DFT results

r2SCAN run on Al2V3Ti2 (C2/m) finished: electronic density of states at the Fermi level N(E_F) = 0.73 per eV per atom
r2SCAN run on MnMo5V6 (Immm) finished: electronic density of states at the Fermi level N(E_F) = 0.64 per eV per atom
r2SCAN run on SnHoLi (P63mc) finished: electronic density of states at the Fermi level N(E_F) = 0.17 per eV per atom
r2SCAN run on W4Ta5Ti (P4/mmm) finished: electronic density of states at the Fermi level N(E_F) = 0.90 per eV per atom
r2SCAN run on Ga8CoSm2 (P4/mmm) finished: electronic density of states at the Fermi level N(E_F) = 0.35 per eV per atom
r2SCAN run on GaMn2Hf2 (P4/mbm) finished: electronic density of states at the Fermi level N(E_F) = 0.61 per eV per atom
r2SCAN run on CoMn5V6 (Immm) finished: electronic density of states at the Fermi level N(E_F) = 0.51 per eV per atom
r2SCAN run on Au2Pt (P-3m1) finished: electronic density of states at the Fermi level N(E_F) = 0.41 per eV per atom
r2SCAN run on Ir3Pd (I4/mmm) finished: electronic density of states at the Fermi level N(E_F) = 1.16 per eV per atom
r2SCAN run on Cu2GeTeSe2 (Imm2) finished: electronic density of states at the Fermi level N(E_F) = 0.026 per eV per atom
r2SCAN run on ZnPt12Y3 (P4/mmm) finished: electronic density of states at the Fermi level N(E_F) = 0.76 per eV per atom
r2SCAN run on Ga4Ti2La (I4/mmm) finished: electronic density of states at the Fermi level N(E_F) = 0.57 per eV per atom